Calculated properties

| crystal | symmetry | method | permittivity at 633 nm (ε1) | permittivity at 633 nm (ε2) |
|---|---|---|---|---|
| tetragonal BaMgAlSi<sub>2</sub> | I-4m2, no. 119 | r2SCAN meta-GGA | 7.4 | 17 |
| tetragonal Pb<sub>8</sub>Te | I4/mmm, no. 139 | r2SCAN meta-GGA | -14 | 24 |
| tetragonal Ba<sub>2</sub>MgZn<sub>4</sub>Si<sub>3</sub> | P-4m2, no. 115 | r2SCAN meta-GGA | 6.4 | 21 |
| tetragonal LaNbSn | P4/nmm, no. 129 | r2SCAN meta-GGA | 6.4 | 22 |
| cubic Cu<sub>4</sub>AgAu | F-43m, no. 216 | r2SCAN meta-GGA | -8.5 | 15 |
| rhombohedral Ba<sub>3</sub>Te<sub>2</sub> | R-3m, no. 166 | r2SCAN+rVV10 | 4.3 | 1.0 |
| hexagonal PdAu<sub>15</sub> | P-6m2, no. 187 | r2SCAN meta-GGA | -8.5 | 6.7 |
| tetragonal Ti<sub>5</sub>Rh<sub>4</sub>Ga | P4/mmm, no. 123 | r2SCAN meta-GGA | 1.6 | 16 |
| TiIrZn3 | P21/m | r2SCAN meta-GGA | 0.92 | 26 |
| cubic YScCuIn | F-43m, no. 216 | r2SCAN meta-GGA | -0.33 | 14 |
| tetragonal Sr<sub>4</sub>Bi<sub>2</sub>Sb | I-42d, no. 122 | r2SCAN+rVV10 | 8.9 | 0.28 |
| hexagonal Mn<sub>2</sub>AlC | P6<sub>3</sub>/mmc, no. 194 | r2SCAN meta-GGA | 12 | 23 |
| cubic ScMg<sub>2</sub>Au | F-43m, no. 216 | r2SCAN meta-GGA | -1.8 | 12 |
| tetragonal Cr<sub>4</sub>AlSi | P4/mmm, no. 123 | r2SCAN meta-GGA | 15 | 22 |
| orthorhombic Ca<sub>3</sub>Au<sub>4</sub>Ga<sub>4</sub> | Immm, no. 71 | r2SCAN meta-GGA | -13 | 9.6 |
| orthorhombic NbPS | Immm, no. 71 | r2SCAN meta-GGA | 13 | 12 |
| Ca3Rh4Sn2 | C2/m | r2SCAN meta-GGA | -2.9 | 14 |
| rhombohedral ScWC<sub>2</sub> | R-3m, no. 166 | r2SCAN meta-GGA | 5.2 | 13 |
| tetragonal SrPd<sub>2</sub>InGe | P4/nmm, no. 129 | r2SCAN meta-GGA | -12 | 9.4 |
| tetragonal Zr<sub>2</sub>VNi<sub>9</sub> | P4/mmm, no. 123 | r2SCAN meta-GGA | 7.6 | 49 |
| orthorhombic TaPd<sub>8</sub>Al<sub>2</sub> | Immm, no. 71 | r2SCAN meta-GGA | 4.1 | 28 |
| tetragonal Pd<sub>5</sub>GaBi | P4/mmm, no. 123 | r2SCAN meta-GGA | -13 | 27 |
| tetragonal FeNiP | I-4m2, no. 119 | r2SCAN meta-GGA | -0.95 | 21 |
| orthorhombic ZrCoGe<sub>3</sub> | Cmmm, no. 65 | r2SCAN meta-GGA | 8.8 | 25 |